DFT results

Crystal & Symmetry & Case & Functional & ΔEf [eV atom⁻¹] & lab value \\
\hline
HfN & P6₃/mmc & P63/mmc before relaxation & revTPSS & -1.8 & HfN (Fm-3m): formation enthalpy -369.3 kJ/mol (298 K) \\
NbGeW₂Si₂ & Amm2 & - & r2SCAN & 0.1 & - \\